Computed values

1. CGeSn2(11-20) surface in R3m, 4.0 Å thick film: PBEsol (remark: doubtful: it includes the strain energy of another functional's geometry) γ_surf 0.59 J/m^2
2. silicon ditelluride(1 1 0) surface in I-42d, 15.5 Å thick film: PET-MAD-S 1.6 (machine-learned potential) γ_surf 0.44 J/m^2
3. trirutile-type Bi2MgO6(1 0 0) surface, 4.9 Å thick film: r2SCAN γ_surf 1.16 J/m^2
4. Li3Ga2 in R-3m, (0001) surface, 13.8 Å film: PBE γ_surf 1.65 J/m^2
5. C2ScV(11-20) surface in R-3m, 9.2 Å thick film: PBE γ_surf 2.35 J/m^2
6. fcc gold(1 1 0) surface, 5.7 Å thick film: PBE (remark: doubtful: it includes the strain energy of another functional's geometry) γ_surf 0.84 J/m^2; vs expt.: Au (Fm-3m): mean surface energy 1.39 J/m² (at melting point)
7. CaO6SrTi2(1 0 0) surface in I-42m, 8.2 Å thick film: rigid-ion Morse (force field) γ_surf 1.56 J/m^2
8. Al2CoNi(1 0 0) surface in P21, 9.2 Å thick film: MACE-MPA-0 (machine-learned potential) γ_surf 1.92 J/m^2
9. m-zirconium dioxide(0 1 0) surface, 10.4 Å thick film: PBEsol γ_surf 2.46 J/m^2; vs expt.: ZrO2 (monoclinic, P21/c): mean surface energy 2.9 J/m² (surface enthalpy, hydrated surface, averaged over facets, calorimetry on nanoparticles)
10. HfS4Sn(1 1 0) surface in Imma, 7.8 Å thick film: MACE-MPA-0 (machine-learned potential) γ_surf 0.40 J/m^2
11. GePd2Si(0 1 0) surface in Pmc21, 6.3 Å thick film: PBE γ_surf 1.37 J/m^2
12. N2TiZr(11-20) surface in P-6m2, 4.6 Å thick film: PW91 (remark: doubtful: it includes the strain energy of another functional's geometry) γ_surf 2.68 J/m^2
13. rock salt yttrium nitride(0 0 1) surface, 22.1 Å thick film: SCAN (remark: doubtful: it includes the strain energy of another functional's geometry) γ_surf 1.15 J/m^2
14. rock salt titanium carbide(0 0 1) surface, 8.7 Å thick film: MACE-MPA-0 (machine-learned potential) γ_surf 2.17 J/m^2; vs expt.: TiC (Fm-3m): mean surface energy 1.19 J/m² (face)
15. RuNiSi4 in C2/m, (100) surface, 18.6 Å film: PBE (remark: doubtful: it includes the strain energy of another functional's geometry) γ_surf 1.16 J/m^2
16. Bi3SbSeTe5 in Cm, (010) surface, 4.3 Å film: PBEsol+D3 (remark: doubtful: it includes the strain energy of another functional's geometry) γ_surf 0.51 J/m^2
17. CdMgO3Zn(1 0 0) surface in Imm2, 8.3 Å thick film: MACE-MPA-0 (machine-learned potential) γ_surf 0.96 J/m^2
18. MoRu in P-6m2, (11-20) surface, 9.7 Å film: PET-MAD-S 1.6 (machine-learned potential) γ_surf 2.83 J/m^2
19. wurtzite BeSe in P63mc, (11-20) surface, 7.3 Å film: PET-MAD-S 1.6+D3(BJ) (machine-learned potential) γ_surf 0.65 J/m^2
20. Ba3Cd2Sb4(0 1 0) surface in C2/m, 7.4 Å thick film: PET-OMat-S (machine-learned potential) γ_surf 0.47 J/m^2
21. CdHgSe2(11-20) surface in P3m1, 8.8 Å thick film: SevenNet-0+D3(BJ) (machine-learned potential) γ_surf 0.33 J/m^2
22. Pt3Sc2Si2(0 1 0) surface in Pbam, 4.3 Å thick film: PBEsol γ_surf 1.96 J/m^2
23. NiSi2Ti(1 0 0) surface in Pmn21, 7.6 Å thick film: PBEsol γ_surf 1.61 J/m^2
24. fcc Ir in Fm-3m, (110) surface, 12.2 Å film: r2SCAN γ_surf 3.09 J/m^2